Relaxed structures from a DFT study of CHF3 adsorbed on Si(111), with one CH3 on each top Si atom

They can include metastable forms and reference structures, such as a clean host or a free molecule. Learned potentials proposed many of the starting structures, and made any amorphous part.

A slab (C10F3H37Si54), relaxed in r2SCAN+rVV10 with the first 27 atoms held:
104
Lattice="11.531 0 0 -5.7655 9.9862 0 0 0 28" pbc="T T F"
H 1.919 1.111 5
H 5.762 1.111 5
H 9.606 1.111 5
H -0.003 4.44 5
H 3.841 4.44 5
H 7.684 4.44 5
H -1.925 7.769 5
H 1.919 7.769 5
H 5.762 7.769 5
Si 1.922 1.11 6.495
Si 5.766 1.11 6.495
Si 9.609 1.11 6.495
Si 0 4.438 6.495
Si 3.844 4.438 6.495
Si 7.687 4.438 6.495
Si -1.922 7.767 6.495
Si 1.922 7.767 6.495
Si 5.766 7.767 6.495
Si 0 0 7.28
Si 3.844 0 7.28
Si 7.687 0 7.28
Si -1.922 3.329 7.28
Si 1.922 3.329 7.28
Si 5.766 3.329 7.28
Si -3.844 6.657 7.28
Si 0 6.657 7.28
Si 3.844 6.657 7.28
Si 3.842 0 9.628
Si 7.686 0.001 9.629
Si 11.53 0 9.629
Si 1.92 3.329 9.628
Si 5.764 3.329 9.629
Si 9.607 3.329 9.629
Si -3.845 6.658 9.628
Si -0.002 6.659 9.628
Si 3.842 6.658 9.628
Si -0.001 2.219 10.414
Si 3.843 2.219 10.412
Si 7.686 2.219 10.414
Si -1.923 5.548 10.414
Si 1.92 5.549 10.412
Si 5.765 5.548 10.413
Si -3.845 8.877 10.414
Si -0.001 8.877 10.415
Si 3.842 8.877 10.414
Si -0.004 2.218 12.763
Si 3.841 2.216 12.761
Si 7.685 2.219 12.763
Si -1.925 5.548 12.763
Si 1.917 5.549 12.761
Si 5.765 5.548 12.762
Si -3.847 8.875 12.764
Si -0.003 8.877 12.765
Si 3.842 8.876 12.764
Si 3.841 4.438 13.542
Si 1.919 1.108 13.553
Si 5.764 1.11 13.556
Si 9.606 1.109 13.555
Si -0.003 4.438 13.553
Si 7.686 4.437 13.555
Si -1.924 7.766 13.555
Si 1.919 7.767 13.553
Si 5.763 7.766 13.556
C 3.84 4.441 15.45
C 1.92 1.112 15.459
C 5.762 1.113 15.461
C 9.607 1.111 15.46
C -0.001 4.439 15.459
C 7.682 4.437 15.459
C -1.924 7.766 15.461
C 1.922 7.768 15.46
C 5.765 7.767 15.461
H 2.33 2.046 15.846
H 10.015 2.045 15.85
H 0.603 3.618 15.849
H 4.443 3.617 15.836
H 2.824 4.332 15.835
H 6.67 4.311 15.846
H 0.408 5.374 15.847
H 4.255 5.376 15.832
H 2.534 6.951 15.848
H 2.325 8.704 15.849
H 2.525 0.292 15.851
H 6.369 0.295 15.854
H 10.211 0.291 15.852
H 0.908 1 15.851
H 4.75 0.996 15.852
H 8.594 0.999 15.852
H 6.166 2.048 15.854
H 8.293 3.623 15.853
H -1.013 4.328 15.851
H 8.075 5.374 15.855
H -1.318 6.947 15.851
H 6.37 6.949 15.853
H 0.911 7.647 15.852
H -2.936 7.651 15.852
H 4.754 7.652 15.855
H -1.517 8.701 15.851
H 6.171 8.702 15.85
F 5.685 5.586 18.199
F 5.66 3.416 18.263
H 3.995 4.524 18.358
C 5.034 4.522 18.689
F 5.112 4.56 20.023

A slab (C10F3H37Si54), relaxed in r2SCAN+rVV10 with the first 27 atoms held:
104
Lattice="11.531 0 0 -5.7655 9.9862 0 0 0 28" pbc="T T F"
H 1.919 1.111 5
H 5.762 1.111 5
H 9.606 1.111 5
H -0.003 4.44 5
H 3.841 4.44 5
H 7.684 4.44 5
H -1.925 7.769 5
H 1.919 7.769 5
H 5.762 7.769 5
Si 1.922 1.11 6.495
Si 5.766 1.11 6.495
Si 9.609 1.11 6.495
Si 0 4.438 6.495
Si 3.844 4.438 6.495
Si 7.687 4.438 6.495
Si -1.922 7.767 6.495
Si 1.922 7.767 6.495
Si 5.766 7.767 6.495
Si 0 0 7.28
Si 3.844 0 7.28
Si 7.687 0 7.28
Si -1.922 3.329 7.28
Si 1.922 3.329 7.28
Si 5.766 3.329 7.28
Si -3.844 6.657 7.28
Si 0 6.657 7.28
Si 3.844 6.657 7.28
Si -0.001 0.001 9.629
Si 3.844 0 9.629
Si 7.687 0.001 9.629
Si -1.923 3.33 9.628
Si 1.922 3.329 9.629
Si 5.766 3.329 9.629
Si -3.844 6.657 9.629
Si 0 6.658 9.629
Si 3.843 6.658 9.629
Si 0 2.22 10.412
Si 3.844 2.22 10.413
Si 7.688 2.219 10.415
Si -1.922 5.548 10.415
Si 1.922 5.548 10.415
Si 5.765 5.548 10.415
Si -3.844 8.876 10.412
Si 0 8.877 10.415
Si 3.844 8.877 10.414
Si -0.003 2.221 12.762
Si 3.845 2.219 12.762
Si 7.687 2.219 12.765
Si -1.922 5.547 12.765
Si 1.922 5.547 12.765
Si 5.764 5.545 12.765
Si -3.844 8.872 12.762
Si 0 8.876 12.765
Si 3.843 8.876 12.764
Si 1.921 1.107 13.542
Si 5.766 1.109 13.556
Si 9.609 1.109 13.555
Si 0.001 4.439 13.557
Si 3.843 4.437 13.558
Si 7.687 4.438 13.557
Si -1.921 7.766 13.555
Si 1.922 7.765 13.556
Si 5.765 7.765 13.553
C 1.926 1.123 15.45
C 5.768 1.11 15.461
C 9.615 1.112 15.461
C 0.001 4.441 15.462
C 3.845 4.439 15.463
C 7.688 4.439 15.462
C -1.922 7.773 15.461
C 1.925 7.767 15.462
C 5.769 7.77 15.46
H 2.545 0.313 15.843
H 10.219 0.289 15.85
H 0.913 1.006 15.842
H 10.027 2.046 15.848
H 2.328 2.069 15.816
H -1.515 8.709 15.848
H 6.177 8.707 15.845
H 6.378 0.293 15.852
H 4.758 0.991 15.855
H 8.604 1.001 15.856
H 6.169 2.046 15.854
H 0.611 3.627 15.857
H 4.444 3.617 15.858
H 8.295 3.62 15.854
H -1.011 4.323 15.854
H 2.833 4.332 15.859
H 6.676 4.323 15.854
H 0.405 5.377 15.852
H 4.258 5.371 15.852
H 8.095 5.374 15.852
H 2.53 6.947 15.853
H -1.317 6.955 15.856
H 6.376 6.953 15.852
H -2.935 7.659 15.851
H 0.913 7.654 15.854
H 4.758 7.657 15.854
H 2.333 8.702 15.851
F 3.804 2.125 18.202
F 1.934 3.226 18.265
H 2.022 1.228 18.374
C 2.559 2.121 18.697
F 2.637 2.177 20.03

A slab (C10F3H37Si54), relaxed in r2SCAN+rVV10 with the first 27 atoms held:
104
Lattice="11.531 0 0 -5.7655 9.9862 0 0 0 28" pbc="T T F"
H 1.919 1.111 5
H 5.762 1.111 5
H 9.606 1.111 5
H -0.003 4.44 5
H 3.841 4.44 5
H 7.684 4.44 5
H -1.925 7.769 5
H 1.919 7.769 5
H 5.762 7.769 5
Si 1.922 1.11 6.495
Si 5.766 1.11 6.495
Si 9.609 1.11 6.495
Si 0 4.438 6.495
Si 3.844 4.438 6.495
Si 7.687 4.438 6.495
Si -1.922 7.767 6.495
Si 1.922 7.767 6.495
Si 5.766 7.767 6.495
Si 0 0 7.28
Si 3.844 0 7.28
Si 7.687 0 7.28
Si -1.922 3.329 7.28
Si 1.922 3.329 7.28
Si 5.766 3.329 7.28
Si -3.844 6.657 7.28
Si 0 6.657 7.28
Si 3.844 6.657 7.28
Si 0 0 9.629
Si 3.843 0 9.629
Si 7.687 0 9.629
Si -1.922 3.329 9.629
Si 1.921 3.329 9.629
Si 5.766 3.329 9.629
Si -3.843 6.658 9.629
Si -0.001 6.658 9.629
Si 3.843 6.658 9.629
Si 0 2.219 10.415
Si 3.844 2.219 10.413
Si 7.688 2.219 10.415
Si -1.921 5.547 10.416
Si 1.921 5.548 10.412
Si 5.767 5.548 10.412
Si -3.843 8.876 10.415
Si 0 8.877 10.416
Si 3.844 8.877 10.415
Si 0.001 2.217 12.765
Si 3.843 2.215 12.762
Si 7.687 2.217 12.766
Si -1.921 5.546 12.767
Si 1.919 5.548 12.761
Si 5.769 5.548 12.761
Si -3.843 8.875 12.765
Si -0.001 8.877 12.766
Si 3.844 8.876 12.765
Si 3.844 4.438 13.541
Si 1.923 1.107 13.557
Si 5.765 1.109 13.559
Si 9.61 1.109 13.557
Si 0.001 4.435 13.558
Si 7.688 4.436 13.556
Si -1.921 7.765 13.557
Si 1.922 7.766 13.554
Si 5.766 7.766 13.554
C 3.846 4.443 15.448
C 1.928 1.11 15.462
C 5.763 1.112 15.464
C 9.612 1.109 15.463
C 0.008 4.436 15.465
C 7.688 4.437 15.463
C -1.92 7.766 15.464
C 1.924 7.766 15.461
C 5.766 7.765 15.461
H 4.456 3.624 15.835
H 2.831 4.323 15.833
H 4.25 5.383 15.83
H 2.53 6.945 15.849
H 2.532 0.29 15.854
H 6.367 0.292 15.857
H 10.217 0.289 15.853
H 0.916 1.001 15.858
H 4.751 1 15.857
H 8.599 0.996 15.855
H 2.338 2.042 15.853
H 6.171 2.045 15.857
H 10.021 2.043 15.854
H 0.617 3.619 15.857
H 8.296 3.62 15.854
H -1.003 4.319 15.859
H 6.676 4.318 15.854
H 0.413 5.372 15.854
H 8.092 5.373 15.853
H -1.316 6.945 15.854
H 6.368 6.942 15.851
H -2.933 7.654 15.855
H 0.912 7.651 15.853
H 4.752 7.658 15.851
H -1.512 8.7 15.854
H 2.332 8.699 15.852
H 6.179 8.697 15.853
F 4.238 2.54 18.29
F 2.176 3.222 18.288
H 3.735 4.478 18.322
C 3.415 3.511 18.711
F 3.413 3.51 20.047

A slab (C10F3H37Si54), relaxed in r2SCAN+rVV10 with the first 27 atoms held:
104
Lattice="11.531 0 0 -5.7655 9.9862 0 0 0 28" pbc="T T F"
H 1.919 1.111 5
H 5.762 1.111 5
H 9.606 1.111 5
H -0.003 4.44 5
H 3.841 4.44 5
H 7.684 4.44 5
H -1.925 7.769 5
H 1.919 7.769 5
H 5.762 7.769 5
Si 1.922 1.11 6.495
Si 5.766 1.11 6.495
Si 9.609 1.11 6.495
Si 0 4.438 6.495
Si 3.844 4.438 6.495
Si 7.687 4.438 6.495
Si -1.922 7.767 6.495
Si 1.922 7.767 6.495
Si 5.766 7.767 6.495
Si 0 0 7.28
Si 3.844 0 7.28
Si 7.687 0 7.28
Si -1.922 3.329 7.28
Si 1.922 3.329 7.28
Si 5.766 3.329 7.28
Si -3.844 6.657 7.28
Si 0 6.657 7.28
Si 3.844 6.657 7.28
Si 0 0 9.629
Si 3.842 0 9.629
Si 7.687 0 9.629
Si -1.922 3.329 9.629
Si 1.921 3.328 9.629
Si 5.765 3.329 9.629
Si -3.844 6.658 9.629
Si -0.001 6.658 9.628
Si 3.844 6.658 9.629
Si 0 2.219 10.415
Si 3.844 2.218 10.414
Si 7.688 2.219 10.415
Si -1.922 5.548 10.414
Si 1.922 5.547 10.412
Si 5.766 5.548 10.414
Si -3.844 8.877 10.417
Si 0 8.877 10.414
Si 3.844 8.876 10.415
Si 0 2.215 12.765
Si 3.843 2.218 12.763
Si 7.687 2.218 12.765
Si -1.923 5.546 12.764
Si 1.923 5.545 12.761
Si 5.767 5.547 12.763
Si -3.845 8.876 12.768
Si -0.002 8.877 12.763
Si 3.845 8.876 12.765
Si 0 4.436 13.55
Si 1.922 7.766 13.547
Si 1.923 1.109 13.559
Si 5.766 1.109 13.555
Si 9.609 1.108 13.557
Si 3.846 4.436 13.552
Si 7.688 4.437 13.556
Si -1.922 7.766 13.555
Si 5.765 7.764 13.56
C 1.923 1.114 15.465
C 5.768 1.109 15.461
C 9.611 1.108 15.463
C 3.843 4.438 15.455
C 7.691 4.439 15.462
C 0.004 4.451 15.457
C -1.919 7.768 15.462
C 1.922 7.759 15.455
C 5.766 7.762 15.466
H 2.832 4.309 15.844
H 0.399 5.401 15.821
H 2.533 6.938 15.835
H 0.905 7.641 15.837
H 2.529 0.296 15.859
H 6.375 0.291 15.851
H 10.215 0.286 15.853
H 0.91 0.998 15.856
H 4.756 0.994 15.854
H 8.599 0.997 15.855
H 2.328 2.049 15.856
H 6.174 2.044 15.852
H 10.022 2.04 15.854
H 4.454 3.625 15.852
H 8.297 3.62 15.853
H 0.626 3.651 15.861
H -1.005 4.33 15.854
H 6.679 4.325 15.855
H 4.238 5.375 15.851
H 8.098 5.374 15.851
H -1.319 6.943 15.851
H 6.375 6.944 15.855
H 4.755 7.642 15.86
H -2.931 7.66 15.855
H -1.505 8.7 15.851
H 2.327 8.69 15.855
H 6.17 8.697 15.857
H 1.258 6.257 17.977
F 1.969 4.431 18.4
F 3.222 6.205 18.359
C 1.986 5.754 18.615
F 1.718 5.973 19.906
